First-principles data

amorphous In-Ga oxide (In:Ga = 1:5), Ga atom (bonded to 4 O; 3.81 Å from the defect) at an O vacancy (charge 0; the missing O was bonded to 4 Ga; nearest metals Ga at 1.3 Å, Ga at 1.6 Å, Ga at 2.3 Å, Ga at 2.3 Å and Ga at 3.4 Å) | r2SCAN meta-GGA (remark: not checked against measurements; a learned potential made the glass; with the core hole its sign may differ) | initial-state Ga 1s core-level binding energy shift relative to the Ga average in the defect-free film 0.23 eV | ΔEB(Ga 1s, initial state) with respect to the same site in the defect-free cell 0.03 eV
amorphous Al2O3 with a surface OH density of 7.2 nm⁻², surface Al atom (bonded to 5 O, and to F of the adsorbate; 3.5 Å below the adsorbate-free surface's top heavy atom) beside intact adsorbed ClF3, coverage 0.90 per nm² | PBEsol ΔSCF on r2SCAN+rVV10 geometries (remark: its lab check passed, but had no case like this; one small patch, and a learned potential made the glass; the surface is metastable, as it has a lower form; its calibration, in a metal, may not carry over; at best metastable, as a reacted form is lower) | Al 2p3/2 BE (vs. E_vac of the adsorbate-free surface, one-point calibration to experiment) 79.03 eV
HCOOH/fluorinated w-ZnO(10-10) (11.9 F nm⁻²), coverage 0.75 per nm², intact | r2SCAN+rVV10 (remark: not checked against measurements; the surface is metastable, as it has a lower form; at best metastable, as a reacted form is lower in r2SCAN+rVV10) | adsorption energy, defined as E(adsorbate/surface) − E(surface) − E(free adsorbate) -1.21 eV
splitting of chemisorbed SiCl2F into adsorbed SiClF and a chlorine adatom on Si-terminated TaSi2(10-12) | r2SCAN+rVV10//rev-vdW-DF2 (remark: not checked against measurements) | reaction energy at infinite separation of the adsorbed species -0.24 eV
tetragonal (P42/nmc) ZrO2 with Y on 6.25% of the cation sites and Ta on 6.25% of the cation sites, stress-free, one quasi-random Zr28Y2Ta2O64 cell | r2SCAN+rVV10 | mean Z* of Y 4.02 e | mean Z* of Zr 5.45 e | mean Z* of Ta 6.17 e | mean Z* of O -2.70 e
the gas-phase reaction MoOF3 + NH3 → MoOF2(NH2) + HF | transition-state theory on r2SCAN-D4//PBE0-D3(BJ) (remark: not checked against measurements; the saddle lies below the separated products; the barrier from the reactants' complex may be much higher) | log10 k_eff (s⁻¹) per molecule at 100 Pa co-reactant pressure and 200 °C 0.4 | log10 k_eff (s⁻¹) per molecule at 100 Pa co-reactant pressure and 300 °C 0.8 | log10 k_eff (s⁻¹) per molecule at 100 Pa co-reactant pressure and 400 °C 1.1
gas-phase reaction Sc(Me-amd)Cp2 → Sc(CH3)Cp2 + CH3NCNCH3, Me-amd: N,N'-dimethylacetamidinate | r2SCAN-D4//PBE0-D3(BJ) (remark: the same calculation in ωB97M-V missed its lab check on main-group barriers; the saddle lies below the separated products; a bond opens before this saddle, over an unknown barrier) | activation enthalpy at 298 K (one step) 226.7 kJ/mol
the reaction Al(CH3)2(Cp)* → Al(CH3)(Cp)* + CH3* on Al/Ni-terminated NiAl(110) | rev-vdW-DF2 (remark: this method puts whole depositions too far uphill) | reaction energy at infinite separation of the adsorbed species 0.23 eV
(0001)-oriented β-Si3N4 with surface concentrations of 6.0 × 10¹⁴ NH2/cm² and 6.0 × 10¹⁴ NH/cm², O atom (in C4H8O; bonded to C, and to Si of the surface) of reacted butanal (turned into C4H10NO (with NH2 from the slab, on Si)), coverage 0.67 per nm² | PBEsol ΔSCF on r2SCAN+rVV10 geometries (remark: its lab check passed, but had no case like this; other products may be lower) | O 1s BE (vs. E_vac of the adsorbate-free surface, one-point calibration to experiment) 535.89 eV
La-substituted Al0.67Sc0.33N in the zinc blende structure, with a La cation site fraction of 16.7%, stress-free, one quasi-random Al24Sc16La8N48 cell | r2SCAN+rVV10 | mean qB(Al) 2.47 e | mean qB(Sc) 1.85 e | mean qB(La) 1.78 e | mean qB(N) -2.15 e
hydroxylated α-cristobalite SiO2(101) with 4.9 single silanols per nm², reaction O-HfCl3* + H2O + H2O → O-HfCl2(OH)* + HCl + H2O (co-reactant's ligand exchange; following O-H* + HfCl4 → O-HfCl3* + HCl; the grafted Hf is bonded to one O and one OH of the surface), 1.63 nm² cell | r2SCAN+rVV10 (remark: the saddle may be that of another motion) | net Bader charge of the reacting Hf atom at the saddle point 2.62 e | net Bader charge of the reacting Cl atom at the saddle point -0.68 e
formation of the CoI2⁺/O⁻ ion pair in electron collisions with free CoOI2 molecules | r2SCAN-D4//ωB97X-D3(BJ) (remark: not checked against measurements; a ground state's spin is unsure; an electronic state is unsure) | 0 K thermochemical threshold energy 9.86 eV
wurtzite Al0.67Sc0.33N with B on 16.7% of the cation sites, (0001) film at -1% biaxial strain, one quasi-random Al24Sc16B8N48 cell, single domain | r2SCAN+rVV10 | e33^clamped-ion -0.49 C m⁻² | internal-strain part of the piezoelectric stress constant e33 2.63 C m⁻² | clamped-ion elastic constant C33 399 GPa
4H-SiC, defect pair of Si on the C site and a vanadium dopant on a Si site, 4H polytype, charge +2, Cs symmetry, local vibrational mode: the 5th highest of 5, mostly of atoms other than the defect's Si, in a phonon gap | r2SCAN meta-GGA (remark: its lab check passed, but had no case like this) | harmonic wavenumber ν̃ 675 cm⁻¹
gas-phase cleavage of the parent ion YHCl2⁺ into the fragment ion YHCl⁺ and atomic Cl | ωB97M-V//ωB97X-D3(BJ) (remark: not checked against measurements) | energy change on dissociation at 0 K 2.24 eV
Cs–Bi pair (neutral atoms, isolated), lowest electronic state found, head-on collision, by centre-of-mass energy | scalar-relativistic LDA (remark: not checked against measurements; lacks spin-orbit coupling, which matters here) | closest-approach distance at 1 eV 2.410 angstrom | closest-approach distance at 3 eV 2.236 angstrom | closest-approach distance at 10 eV 1.971 angstrom | closest-approach distance at 30 eV 1.684 angstrom | closest-approach distance at 100 eV 1.350 angstrom
amorphous In-Ga oxide (In:Ga = 1:2), Ga atom (bonded to 4 O; to 5 O without the defect; 3.83 Å from the defect) at interstitial H (charge -1; as a hydroxyl; nearest metals Ga at 2.5 Å, In at 2.6 Å, Ga at 2.7 Å, In at 2.7 Å and In at 3.5 Å) | r2SCAN meta-GGA (remark: such values missed their lab check; a learned potential made the glass; metals trap two of the electrons, and in HSE06 such forms are almost never as stable as charge +1; includes a lasting rearrangement of the glass) | ⁷¹Ga C_Q 32.7 MHz | electric field gradient asymmetry parameter 0.78
gas-phase electron-impact dissociative ionization SbH2F + e⁻ → F⁺ + SbH2 + 2e⁻ | r2SCAN-D4//ωB97X-D3(BJ) (remark: not checked against measurements) | 0 K thermochemical threshold energy 21.81 eV
oxygen vacancy with incorporated fluorine near the interface between amorphous Al2O3 and the amorphous InGaZnO4 beneath it, 1.4 Å into the amorphous Al2O3 from interface 2 | HSE06 hybrid DFT (remark: one site in one model; a nearby site is lower; a lower state of another sort isn't counted; a lower structure may be missing; not checked against measurements) | passivation reaction energy referenced to F2 molecules, with the Fermi level at mid-gap of amorphous InGaZnO4 (negative = exothermic) -3.43 eV | DFT reaction energy of HF passivation with 1/2 H2 by-product, EF at mid-gap in amorphous InGaZnO4 (negative values exothermic) -0.52 eV
cubic GaAs, interstitial P atom (P_i), in the growth that favours it most, with chemical potentials relative to the elements of -0.14 eV for P | r2SCAN with HSE06 band edges (remark: a lower state may be missing; not checked against measurements) | defect formation energy ΔHD,q (q = +1, EF = EV) 2.91 eV | defect formation energy ΔHD,q (q = 0, EF = EV) 3.77 eV | defect formation energy ΔHD,q (q = -1, EF = EV) 4.73 eV | defect formation energy ΔHD,q (q = -2, EF = EV) 6.78 eV | defect formation energy ΔHD,q (q = -3, EF = EV) 8.12 eV | E_form (EF at midgap) 3.59 eV
Ruddlesden-Popper-type Ba2HfO4, (001) film at 0% biaxial strain, space group I4/mmm, the ideal Ruddlesden-Popper cell's axes a ≤ b | r2SCAN+rVV10 (remark: this method missed its lab check; r2SCAN+rVV10 missed a lab check of how strain shifts anatase's soft mode) | a-axis soft-mode frequency 109 cm⁻¹ | wavenumber of the soft transverse optical phonon polarised along b 109 cm⁻¹ | frequency of the soft mode polarized along c 143 cm⁻¹ | soft-mode fraction of the ionic dielectric tensor component ε_ion,aa 0.45 | soft-mode fraction of the ionic dielectric tensor component ε_ion,bb 0.45 | proportion of the ionic dielectric response along c arising from the soft phonon 0.33
Co substituting for Si at the coincidence interface of Si-terminated CoSi2(111) with bcc Ta(110), substituting on the most compressed Si site, one antisite atom per 1.22 nm², matched at 5:8 surface cells, rotated by 24.7°, Ta strained by 0.5% and -1.5% | r2SCAN meta-GGA (remark: not checked against measurements; an idealized interface, with no sites tried inside the Ta; the antisite atom relaxes over 1 Å off that site) | E_seg relative to a substitutional site in bulk CoSi2 (negative if bound) 0.20 eV
hexagonal Nb5Pt3O (#193), r2SCAN structure | r2SCAN + spin-orbit coupling | Fermi velocity averaged over the Fermi surface 2.90 ×10⁵ m/s
gas-phase dissociative electron attachment e⁻ + YCl3(OMe2) → YCl3⁻ + Me2O | r2SCAN-D4//ωB97X-D3(BJ) (remark: not checked against measurements) | 0 K thermochemical threshold energy -0.20 eV